- α-quartz SiO2, hafnium atom occupying a silicon lattice site next to a sulfur atom occupying an oxygen lattice site: HSE06 (remark: the host may rearrange around Hf_Si–S_O(+2); S_O(+2) may not be converged; the host may rearrange around S_O(+2)) complex binding energy ((Hf_Si-S_O) (q = +2) from Hf_Si (q = 0) + S_O (q = +2), energy released on pairing) 1.72 eV
- A-type La2O3, germanium atom occupying a lanthanum lattice site next to a germanium atom occupying a lanthanum lattice site: HSE06 (remark: some electrons of Ge_La–Ge_La(-4) may be the host's own; Ge_La–Ge_La(-4) may not be converged; the host may rearrange around Ge_La–Ge_La(-4)) complex binding energy (Fermi energy at the conduction band edge, energy released on pairing) -1.68 eV
- HfZrO4 (Pc), Sr on Hf's site next to a vacancy of O, an ordered alloy: PBE0 complex binding energy ((Sr_Hf-V_O) (q = 0) from Sr_Hf (q = -2) + V_O (q = +2), energy released on pairing) 1.79 eV, complex binding energy ((Sr_Hf-V_O) (q = -1) from Sr_Hf (q = -2) + V_O (q = +1), energy released on pairing) 1.30 eV, complex binding energy ((Sr_Hf-V_O) (q = -2) from Sr_Hf (q = -2) + V_O (q = 0), energy released on pairing) 0.35 eV, complex binding energy ((Sr_Hf-V_O) (q = -4) from Sr_Hf (q = -2) + V_O (q = -2), energy released on pairing) -0.02 eV
- GaN, germanium atom occupying a gallium lattice site next to a scandium atom occupying a gallium lattice site: HSE06 complex binding energy (Fermi energy at the valence band edge, energy released on pairing) 0.03 eV, complex binding energy (Fermi energy at mid-gap, energy released on pairing) 0.03 eV, complex binding energy (Fermi energy at the conduction band edge, energy released on pairing) 0.03 eV, complex binding energy (neutral defects, energy released on pairing) 0.03 eV
- baddeleyite-type HfO2, barium atom occupying a hafnium lattice site next to a scandium atom occupying a hafnium lattice site: r2SCAN (remark: the host may rearrange around Ba_Hf–Sc_Hf(-1); the host may rearrange around Ba_Hf(0)) complex binding energy ((Ba_Hf-Sc_Hf) (q = -1) from Ba_Hf (q = 0) + Sc_Hf (q = -1), energy released on pairing) 0.83 eV
- β-Si3N4, boron atom occupying a silicon lattice site next to a germanium atom occupying a silicon lattice site: HSE06 (remark: some electrons of B_Si–Ge_Si(-3) may be the host's own) complex binding energy ((B_Si-Ge_Si) (q = -3) from B_Si (q = -1) + Ge_Si (q = -2), energy released on pairing) -0.75 eV
- monoclinic ZrO2 (P2_1/c), fluorine atom occupying an oxygen lattice site next to a niobium atom occupying a zirconium lattice site: r2SCAN complex binding energy ((F_O-Nb_Zr) (q = +2) from F_O (q = +1) + Nb_Zr (q = +1), energy released on pairing) -0.29 eV, complex binding energy ((F_O-Nb_Zr) (q = +1) from F_O (q = +1) + Nb_Zr (q = 0), energy released on pairing) 0.00 eV, complex binding energy ((F_O-Nb_Zr) (q = 0) from F_O (q = +1) + Nb_Zr (q = -1), energy released on pairing) 0.33 eV
- α-Al2O3 (R-3c), N on O's site next to interstitial H: HSE06 (remark: N_O–H_i(+4) may not be converged; the host may rearrange around N_O–H_i(+4)) complex binding energy ((N_O-H_i) (q = +4) from N_O (q = +3) + H_i (q = +1), energy released on pairing) -0.89 eV
- 4H-SiC (P63mc), Si on C's site next to a vacancy of C: r2SCAN (remark: Si_C–v_C can rearrange into a lower defect) complex binding energy ((Si_C-V_C) (q = +2) from Si_C (q = 0) + V_C (q = +2), energy released on pairing) 0.62 eV, complex binding energy ((Si_C-V_C) (q = +1) from Si_C (q = 0) + V_C (q = +1), energy released on pairing) 1.05 eV, complex binding energy ((Si_C-V_C) (q = 0) from Si_C (q = 0) + V_C (q = 0), energy released on pairing) 1.48 eV, complex binding energy ((Si_C-V_C) (q = -1) from Si_C (q = 0) + V_C (q = -1), energy released on pairing) 1.46 eV
- cubic BN, carbon atom occupying a nitrogen lattice site next to a carbon atom occupying a nitrogen lattice site: r2SCAN complex binding energy ((C_N-C_N) (q = +1) from C_N (q = 0) + C_N (q = +1), energy released on pairing) 1.10 eV, complex binding energy ((C_N-C_N) (q = 0) from C_N (q = 0) + C_N (q = 0), energy released on pairing) 1.12 eV, complex binding energy ((C_N-C_N) (q = -1) from C_N (q = -1) + C_N (q = 0), energy released on pairing) 0.58 eV, complex binding energy ((C_N-C_N) (q = -2) from C_N (q = -1) + C_N (q = -1), energy released on pairing) -0.81 eV
- cubic Y2O3 (Ia-3), nitrogen atom occupying an oxygen lattice site next to an oxygen vacancy: r2SCAN (remark: N_O–v_O(+6) has rearranged away from the named sites; N_O–v_O(+6) may not be converged) complex binding energy ((N_O-V_O) (q = +6) from N_O (q = +4) + V_O (q = +2), energy released on pairing) -2.21 eV
- bixbyite In2O3, carbon atom occupying an oxygen lattice site next to a tungsten atom occupying an indium lattice site: r2SCAN (remark: C_O–W_In(+7) has rearranged away from the named sites; the host may rearrange around C_O–W_In(+7); C_O–W_In(+7) may not be converged; the host may rearrange around C_O(+4); a level of C_O–W_In may be missing) complex binding energy ((C_O-W_In) (q = +7) from C_O (q = +4) + W_In (q = +3), energy released on pairing) -3.91 eV